[r²SCAN] tetragonal La2VIr4Si3 in No. 115: mean net atomic charge of La from Bader analysis = 1.58 e, mean net atomic charge of V from Bader analysis = 1.09 e, mean net atomic charge of Ir from Bader analysis = -1.62 e, mean net atomic charge of Si from Bader analysis = 0.75 e
[r2SCAN+rVV10] triclinic TlSbSeS in No. 2: mean net atomic charge of Tl from Bader analysis = 0.58 e, mean net atomic charge of Sb from Bader analysis = 1.07 e, mean net atomic charge of Se from Bader analysis = -0.77 e, mean net atomic charge of S from Bader analysis = -0.88 e
[r²SCAN] rhombohedral Ba2Rh3Ge in No. 166: mean net atomic charge of Ba from Bader analysis = 1.08 e, mean net atomic charge of Rh from Bader analysis = -0.65 e, mean net atomic charge of Ge from Bader analysis = -0.22 e
[r2SCAN+rVV10] K3MgIn3Br8 in R-3m: mean net atomic charge of K from Bader analysis = 0.84 e, mean net atomic charge of Mg from Bader analysis = 1.72 e, mean net atomic charge of In from Bader analysis = 0.73 e, mean net atomic charge of Br from Bader analysis = -0.80 e
[r2SCAN+rVV10] cubic Tl2TeCl6 in No. 225: mean net atomic charge of Tl from Bader analysis = 0.81 e, mean net atomic charge of Te from Bader analysis = 1.83 e, mean net atomic charge of Cl from Bader analysis = -0.57 e
[r²SCAN] tetragonal La2Pd3AuAl4 in No. 115: mean net atomic charge of La from Bader analysis = 1.57 e, mean net atomic charge of Pd from Bader analysis = -2.24 e, mean net atomic charge of Au from Bader analysis = -1.97 e, mean net atomic charge of Al from Bader analysis = 1.39 e
[r2SCAN+rVV10] monoclinic C6H7AgN2O2S in No. 14: mean net atomic charge of Ag from Bader analysis = 0.57 e, mean net atomic charge of C from Bader analysis = 0.20 e, mean net atomic charge of O from Bader analysis = -1.40 e, mean net atomic charge of N from Bader analysis = -1.39 e, mean net atomic charge of H from Bader analysis = 0.09 e, mean net atomic charge of S from Bader analysis = 3.16 e
[r²SCAN] tetragonal Ag3ZnGa12 in No. 123: mean net atomic charge of Ag from Bader analysis = -0.19 e, mean net atomic charge of Zn from Bader analysis = 0.12 e, mean net atomic charge of Ga from Bader analysis = 0.04 e
[r²SCAN] tetragonal Fe4RuRh15 in No. 123: mean net atomic charge of Fe from Bader analysis = 0.78 e, mean net atomic charge of Ru from Bader analysis = 0.25 e, mean net atomic charge of Rh from Bader analysis = -0.22 e
[r²SCAN] Hf3ZnO in Cmcm: mean net atomic charge of Hf from Bader analysis = 1.04 e, mean net atomic charge of Zn from Bader analysis = -1.60 e, mean net atomic charge of O from Bader analysis = -1.52 e
[r²SCAN] cubic ScNiRuGa in No. 216: mean net atomic charge of Sc from Bader analysis = 1.50 e, mean net atomic charge of Ni from Bader analysis = -0.56 e, mean net atomic charge of Ru from Bader analysis = -1.05 e, mean net atomic charge of Ga from Bader analysis = 0.12 e
[r²SCAN] orthorhombic ZrMo3B2C2 in No. 38: mean net atomic charge of Zr from Bader analysis = 1.90 e, mean net atomic charge of Mo from Bader analysis = 1.02 e, mean net atomic charge of B from Bader analysis = -0.79 e, mean net atomic charge of C from Bader analysis = -1.69 e
[r2SCAN+rVV10] orthorhombic Rb7O2BrCl2 in No. 44: mean net atomic charge of Rb from Bader analysis = 0.80 e, mean net atomic charge of O from Bader analysis = -1.51 e, mean net atomic charge of Br from Bader analysis = -0.84 e, mean net atomic charge of Cl from Bader analysis = -0.86 e
[r²SCAN] NiPd2As2 in Ibam: mean net atomic charge of Ni from Bader analysis = 0.06 e, mean net atomic charge of Pd from Bader analysis = -0.07 e, mean net atomic charge of As from Bader analysis = 0.04 e
[r²SCAN] trigonal W2Al in No. 164: mean net atomic charge of W from Bader analysis = -0.70 e, mean net atomic charge of Al from Bader analysis = 1.40 e
[r²SCAN] orthorhombic Y2Al3Si in No. 25: mean net atomic charge of Y from Bader analysis = 1.55 e, mean net atomic charge of Si from Bader analysis = -2.57 e
[r2SCAN+rVV10] orthorhombic KGdMnS3 in No. 63: mean net atomic charge of K from Bader analysis = 0.84 e, mean net atomic charge of Gd from Bader analysis = 1.91 e, mean net atomic charge of Mn from Bader analysis = 1.11 e, mean net atomic charge of S from Bader analysis = -1.28 e
[r2SCAN+rVV10] Cs2TlYBr6 in P21/c: mean net atomic charge of Cs from Bader analysis = 0.86 e, mean net atomic charge of Tl from Bader analysis = 0.69 e, mean net atomic charge of Y from Bader analysis = 2.09 e, mean net atomic charge of Br from Bader analysis = -0.75 e
[r2SCAN+rVV10] orthorhombic KTl2VO4 in No. 31: mean net atomic charge of K from Bader analysis = 0.85 e, mean net atomic charge of Tl from Bader analysis = 0.71 e, mean net atomic charge of V from Bader analysis = 2.23 e, mean net atomic charge of O from Bader analysis = -1.13 e
[r2SCAN+U] cubic CaNpF6 in No. 225: mean net atomic charge of Ca from Bader analysis = 1.72 e, mean net atomic charge of Np from Bader analysis = 2.84 e, mean net atomic charge of F from Bader analysis = -0.76 e
[r²SCAN] rhombohedral Y8SiAs4S3 in No. 166: mean net atomic charge of Y from Bader analysis = 1.80 e, mean net atomic charge of Si from Bader analysis = -2.09 e, mean net atomic charge of As from Bader analysis = -1.89 e, mean net atomic charge of S from Bader analysis = -1.57 e
[r²SCAN] tetragonal YAuIn3 in No. 107: mean net atomic charge of Y from Bader analysis = 1.73 e, mean net atomic charge of Au from Bader analysis = -1.49 e, mean net atomic charge of In from Bader analysis = -0.08 e
[r2SCAN+rVV10] triclinic ThSe4Br6 in No. 2: mean net atomic charge of Th from Bader analysis = 2.45 e, mean net atomic charge of Se from Bader analysis = 0.28 e, mean net atomic charge of Br from Bader analysis = -0.59 e
[r2SCAN+rVV10] orthorhombic CuScSnTe3 in No. 63: mean net atomic charge of Cu from Bader analysis = 0.13 e, mean net atomic charge of Sc from Bader analysis = 1.66 e, mean net atomic charge of Sn from Bader analysis = 0.82 e, mean net atomic charge of Te from Bader analysis = -0.87 e